First-principles data

- a shorted capacitor of polar (Pca21) Hf0.5Zr0.5O2 (111) between Pt(111) electrodes, 6 cation planes thick, ordered alloy, fcc Pt strained to fit the film, abrupt single-domain model, polarization counted from cubic fluorite: HSE06 band edges on the r2SCAN+rVV10 line-up (remark: this method missed its lab check; an electrode reconstructed) electron barrier (interface that the polarization points away from) 2.82 eV, electron barrier (interface that the polarization points toward) 2.83 eV, hole barrier (interface that the polarization points away from) 2.93 eV, hole barrier (interface that the polarization points toward) 2.91 eV
- SiCl2SiCl3(ads) on TiSi2(111) (C54 phase, Si termination) with a precoverage of 8.8 Si/nm², 1.36 nm² cell: rev-vdW-DF2 shortest bond from adsorbate Si to surface Si 2.34 Å, longest Cl-Si bond length within the adsorbate 2.07 Å, Si-Si bond length within the adsorbate 2.35 Å
- tetragonal (P42/nmc) HfO2 with Y on 3.12% of the cation sites, Gd on 3.12% of the cation sites and compensating vacancies on 1.56% of the O sites, stress-free, one quasi-random Hf30YGdO63 cell: r2SCAN+rVV10 (remark: this method missed its lab check) energy relative to the polar Pca21 phase 41.5 meV per formula unit
- gas-phase reaction S(NEtMe)2 → SH(NEtMe) + MeN=CHMe: PBE0-D3(BJ) (remark: not checked against measurements) reaction enthalpy at 298 K 48.2 kJ/mol, reaction entropy at 298 K and 1 bar 182 J/(mol K)
- slab model of the tetragonal HfO2 (110) surface (P42/nmc, free-standing, 6 cation layers), indexed on a 3.6 × 3.6 × 5.2 Å cell, with 1 × (O replaced by NH) on each face per 26 Å² cell: LDA on r2SCAN+rVV10 geometries (remark: not checked against measurements; the film left that phase as it relaxed, and what it became depends on the search; the bare film was held to its symmetry) energy change from the bare film (per O replaced by NH, taking up NH3 and giving off H2O, negative if favorable) 0.170 eV
- α-cristobalite SiO2(101) with 4.9 single silanols per nm², intact adsorbed SiH(NMe2)3, coverage 0.61 per nm²: r2SCAN on r2SCAN+rVV10 geometries shift of the vacuum level by the adsorbate (relative to the adsorbate-free surface) -0.45 eV
- gaseous Zr(SMe)4, name: tetrakis(methanethiolato)zirconium: B2GP-PLYP-D3(BJ)//ωB97X-D3(BJ) (remark: not checked against measurements) vertical ionization energy 8.62 eV, adiabatic ionization energy 8.04 eV, vertical electron affinity 0.60 eV, adiabatic electron affinity 1.14 eV, anion vertical detachment energy 1.38 eV
- initially bare Si0.5Ge0.5(100), with buckled dimers (p(2×2)), after adsorbing 4.9 HCl per nm², removal of one surface atom as SiCl3(g), 1.23 nm² cell: rev-vdW-DF2//r2SCAN+rVV10 (remark: not checked against measurements; a rebuilt layer, which a real surface needn't reach; an upper bound; one random arrangement of the alloy) removal energy (at the easiest site found, with any ligands taken from the surface) 2.85 eV